Computed values

[LAK on r2SCAN geometries] a-InGaZnO4 at a low density of 4.75 g/cm³, In atom (neighbours O at 2.09, 2.09, 2.14, 2.19 and 2.27 Å; nearest metal Zn at 2.90 Å; 4.08 Å from the defect) at an O vacancy holding one H (charge 0; as H on metal; the missing O was bonded to 2 In and 1 Ga; nearest metals Ga at 1.7 Å, In at 1.9 Å, Ga at 3.3 Å, In at 3.4 Å and Zn at 3.7 Å) (remark: not checked against measurements; a learned potential made the glass; the isotropic part lacks core polarization; this form is never the stable one in HSE06): isotropic ¹¹⁵In hyperfine coupling = 216 MHz, principal ¹¹⁵In hyperfine value (smallest in size) = 209 MHz, principal ¹¹⁵In hyperfine value (middle in size) = 210 MHz, principal ¹¹⁵In hyperfine value (largest in size) = 229 MHz
[rev-vdW-DF2//r2SCAN+rVV10] amorphous SiO2 with 4.1 OH per nm², reaction O-H* + MoOF4 → O-MoOF3* + HF at a full inhibitor layer of (dimethylamino)trimethylsilane (bound by SiMe3(NMe2) + H* → SiC3H9* + C2H7N; 2.8 per nm²), 1.45 nm² cell (remark: not checked against measurements; an unconfirmed saddle; one patch of a glass that a learned potential made; the slab has a lower form): transition-state energy (relative to the separated reactants) = 1.16 eV, activation barrier (from the adsorbed state) = 1.56 eV, shift of the transition-state energy by the inhibitor (inhibited less uninhibited surface, each at its best site) = 1.60 eV
[r2SCAN ΔSCF on r2SCAN+rVV10 geometries] amorphous HfO2 with 6.7 OH per nm², C atom (bonded to 2 H, O and C; one of 4 alike) of intact adsorbed Si(OEt)4, coverage 0.84 per nm² (remark: not checked against measurements; one small patch, and a learned potential made the glass; a bond of the surface opens): core-level C 1s binding-energy shift (relative to C bonded to 2 H, O and C in gaseous Si(OEt)4) = -0.87 eV, initial-state part of the C 1s shift (relative to C bonded to 2 H, O and C in gaseous Si(OEt)4) = 0.29 eV, final-state (screening) part of the C 1s shift (relative to C bonded to 2 H, O and C in gaseous Si(OEt)4) = -1.16 eV
[r2SCAN meta-GGA] hcp Ru (11-22)[1-100] symmetrical tilt grain boundary containing H, solute concentration per unit boundary area: 1.06 nm⁻² (remark: this method missed its lab check): segregation energy from its most stable site in bulk Ru (negative if bound) (most stable site) = -0.10 eV
[transition-state theory on rev-vdW-DF2//r2SCAN+rVV10] bare molybdenum(110), MoO2Cl2 adsorbed on a full inhibitor layer of trimethoxy(propyl)silane (bound by Si(nPr)(OMe)3 → SiC5H13O2* + CH2O* + ½ H2; 2.0 per nm²), less one molecule per cell,, 1.54 nm² supercell, gas pressure 10 Pa (remark: not checked against measurements; with estimated vibrations): log10 of the equilibrium fractional coverage by the intact molecule, ignoring reactions (400 °C) = 0.0
[r2SCAN+rVV10] (2×1) phase of H-covered Si(001), band of the bend of GeH bonded to two Si (mixed with the bend of H bonded to Ge and Si; the higher in wavenumber of 2 such; one mode per cell) at the reacting site after the step H* + H* → H2(g) (with both atoms from the first of two neighbouring top atoms that aren't dimerised (SiH-H and GeH-H); each site atom also has an outer H), in-plane cell area of 2.4 nm² (remark: the product may have lower forms): harmonic wavenumber = 568 cm-1, harmonic wavenumber with D in place of H = 403 cm-1